Compound  Symmetry  System  Method  Remark  Isotropic ²⁹Si hyperfine coupling a [MHz]  Axial ²⁹Si hyperfine coupling b (A∥ = a + 2b) [MHz]
diamond cubic Si  No. 227  pair made of a gold substitutional and an aluminum substitutional, charge +1, spin 1/2, about Cs symmetry, nucleus: Si with 3 Si at 2.34 to 2.36 Å and 1 Al at 2.42 Å, 6.13 Å from the atom with the most spin  HSE06  the isotropic part lacks core polarization  -16.3  -5.72